{"compound": "bare TiN(100) surface", "system": "reaction Ru(EtCp)2 → C14H17Ru* + H* (by C-H scission, on the surface's metal atoms; Ru(EtCp)2 = bis(ethylcyclopentadienyl)ruthenium) at a full inhibitor layer of 2,2,6,6-tetramethyl-3,5-heptanedione (enol) (bound by Hthd → C11H19O2* + ½ H2; 1.7 per nm²), less one molecule per cell,, 10 Pa gas pressure, 1.78 nm² cell", "method": "transition-state theory on r2SCAN+rVV10", "remark": "not checked against measurements; a higher saddle may lie on the way; no saddle was found; the products lie above the transition state; with estimated vibrations", "base-10 logarithm of the reactive sticking coefficient, 250 °C": -1.8}
{"compound": "bare Mo(110)", "system": "reaction MoCl5 → MoCl4* + Cl* at a full inhibitor layer of pinacolborane (bound by HBpin → BC6H12O2* + ½ H2; 2.6 per nm²), less one molecule per cell,, 1.54 nm² cell, gas at 10 Pa", "method": "transition-state theory on rev-vdW-DF2//r2SCAN+rVV10", "remark": "not checked against measurements; an upper limit; with estimated vibrations", "base-10 logarithm of the reactive sticking coefficient, 400 °C": 0.0}